Simulation summary

interstitial N in the Cu(110) subsurface, N in its lowest-energy position at 2.15–4.3 Å depth, 1.8 atoms nm⁻² by rev-vdW-DF2 → z(N) − z(top atoms of clean surface) -3.68 angstrom, distance between N and the closest Cu atom 1.92 angstrom, atoms-in-molecules (AIM) charge of nitrogen -1.11 e
transition state for N diffusion into Al/Ru-terminated RuAl(110), 1.3 N atoms per nm², between the lowest-energy site up to 2.15 Å below the surface and the lowest-energy site 2.15–4.3 Å below it by rev-vdW-DF2 → z(N) − z(top atoms of clean surface) -1.07 angstrom, distance between N and the closest Ru atom 1.82 angstrom, distance between N and the closest Al atom 1.91 angstrom, atoms-in-molecules (AIM) charge of nitrogen -1.44 e
interstitial N in the Ru(10-10) subsurface, least tightly bound of 7 adsorbed N per cell (10.1 per nm²), incorporated at its most favorable site 2.15 to 4.3 Å into the slab, with the others kept on the surface by rev-vdW-DF2 → z(N) − z(top atoms of clean surface) -3.65 angstrom, distance between N and the closest Ru atom 1.96 angstrom, distance d_N–N to the nearest neighbouring N of the overlayer 4.53 angstrom, atoms-in-molecules (AIM) charge of nitrogen -1.00 e